Relaxed structures from a DFT study of the gas-phase abstraction Ti(N(CH3)2)3Cp + OH → Ti(CH3NCH2)(N(CH3)2)2Cp + H2O

They can include metastable forms and fragments. Learned potentials proposed many of the starting structures.

The products' complex (11 C, 24 H, 3 N, 1 O and 1 Ti atoms, doublet), relaxed in ωB97X-D3(BJ):
40
pbc="F F F"
Ti 0.405 -0.264 -0.081
C -0.975 0.152 2.711
H -2.147 -1.538 0.475
H -1.496 -0.79 2.499
H -1.158 0.663 3.67
N -0.192 0.647 1.846
C 0.462 1.921 2.13
H 0.178 2.317 3.119
H 1.551 1.781 2.084
H 0.195 2.636 1.34
C -2.464 0.776 -0.445
H -2.549 1.485 -1.294
H -3.487 0.38 -0.268
H -2.178 1.361 0.441
N -1.501 -0.276 -0.711
C -1.878 -0.987 -1.921
H -1.179 -1.811 -2.125
H -1.884 -0.325 -2.812
H -2.897 -1.426 -1.85
C 2.527 1.801 -0.704
H 3.029 1.259 0.111
H 3.166 1.715 -1.607
H 2.51 2.876 -0.426
N 1.193 1.29 -0.927
C 0.532 2.01 -1.997
H 1.107 1.96 -2.944
H 0.408 3.086 -1.753
H -0.466 1.591 -2.189
C 1.353 -2.248 -1.009
H 1.208 -2.477 -2.065
C 2.422 -1.485 -0.463
H 3.221 -1.014 -1.036
C 2.247 -1.416 0.939
H 2.904 -0.913 1.649
C 1.066 -2.145 1.258
H 0.645 -2.285 2.254
C 0.527 -2.67 0.061
H -0.395 -3.245 -0.014
O -2.537 -2.163 1.143
H -3.469 -2.23 0.911

The reactants' complex (11 C, 24 H, 3 N, 1 O and 1 Ti atoms, doublet), relaxed in ωB97X-D3(BJ):
40
pbc="F F F"
Ti -0.574 0.043 -0.26
C -0.023 2.822 0.603
H 0.58 3.681 0.248
H -0.908 3.249 1.124
H 0.571 2.271 1.345
N -0.405 1.964 -0.5
C -1.159 2.729 -1.474
H -0.568 3.598 -1.825
H -1.414 2.104 -2.337
H -2.099 3.137 -1.042
C 0.948 -2.913 -0.045
H 0.864 -3.844 -0.637
H 0.313 -3.009 0.842
H 2.003 -2.84 0.286
N 0.562 -1.782 -0.851
C 1.392 -1.691 -2.031
H 1.146 -0.789 -2.604
H 2.469 -1.691 -1.777
H 1.214 -2.573 -2.677
C 2.315 0.647 -0.133
H 2.757 1.516 0.393
H 3.132 -0.085 -0.293
H 1.958 1 -1.109
N 1.23 0.078 0.64
C 1.718 -0.398 1.909
H 2.219 0.418 2.467
H 0.912 -0.788 2.541
H 2.474 -1.203 1.788
C -1.434 -1.252 1.607
H -0.814 -1.947 2.167
C -2.227 -1.568 0.479
H -2.291 -2.541 -0.008
C -2.882 -0.384 0.067
H -3.532 -0.274 -0.8
C -2.494 0.663 0.94
H -2.81 1.703 0.87
C -1.597 0.125 1.893
H -1.094 0.683 2.682
O -1.041 -0.015 -2.084
H -1.413 -0.842 -2.405
